4H-silicon carbide (No. 186), interstitial iridium atom (Ir_i), spin-1/2 defect in the 0 charge state, near-C1 symmetry, 4H host | r2SCAN on HSE06 geometries | spin population summed over all C atoms 0.57 electrons | spin population summed over all Ir atoms 0.24 electrons | spin population summed over all Si atoms 0.20 electrons
monoclinic hafnia (No. 14), carbon atom occupying an oxygen lattice site neighboring a sulfur atom occupying an oxygen lattice site (C_O–S_O), net charge -1, electron spin 1/2, host O sites with 4 bonds to Hf averaging 2.20 Å and 3 averaging 2.08 Å, symmetry close to C1 | r2SCAN on HSE06 geometries (remark: this charge is never the stable one) | spin population summed over all C atoms 0.49 electrons | spin population summed over all Hf atoms 0.19 electrons | spin population summed over all O atoms 0.10 electrons | spin population summed over all S atoms 0.21 electrons
monoclinic ZrO2 (P21/c), C on O's site next to C on O's site, charge +1, spin 1/2, on the O site with 3 Zr at a mean 2.09 Å and the O site with 3 Zr at a mean 2.09 Å, about C1 symmetry | DD-PBE0 on HSE06 geometries | spin population summed over all C atoms 0.48 electrons | spin population summed over all O atoms 0.18 electrons | spin population summed over all Zr atoms 0.35 electrons
C (Fd-3m), Cd on C's site, charge -1, spin 1/2, about C3v symmetry | DD-PBE0 on HSE06 geometries | spin population summed over all C atoms 0.88 electrons | spin population summed over all Cd atoms 0.12 electrons